DFT results

CaIn2Sb2 in P63/mmc, #194 | r2SCAN+rVV10 | nearest-neighbour spacing d(In–In) 2.79 angstrom | dNN(In–Sb) 2.87 angstrom | dNN(Ca–Sb) 3.22 angstrom
DyRuB2 in Pnma | r2SCAN | nearest-neighbour spacing d(B–B) 1.76 angstrom | dNN(Ru–B) 2.23 angstrom | dNN(Dy–B) 2.63 angstrom
MgNi2O4 in Cm, #8 | r2SCAN+U | dNN(Ni–O) 1.87 angstrom | dNN(Mg–O) 1.92 angstrom
NaTl2SnBr5 in Cmc21 | r2SCAN+rVV10 | dNN(Sn–Br) 2.82 angstrom | dNN(Na–Br) 2.89 angstrom | dNN(Tl–Br) 3.13 angstrom